DFT results

[DFT-HSE06] Y4Ru2Ag, thin film exposing the (0001) face, thickness ≈ 8 Å, indices referred to the ordered cell, La substituted for the outermost Y: DOS near E_F (about ±0.2 eV) = 0.405 states/eV per atom
[DFT-HSE06] La2NiGaSi2 (Imm2), (010) surface, 6.3 Å film: electron work function = 3.31 eV
[r2SCAN+SOC] BaPdGe2 (R-3m, rhombohedral), neutral Ge vacancy (V(Ge)), supercell size: 52 atoms, reference: pure elements (remark: doubtful: it includes the strain energy of another functional's geometry): E_f = 1.21 eV
[DFT-r2SCAN] Ag3AsO3 (R3c): hole effective mass m_h* harmonically averaged over directions = 1.085 m_0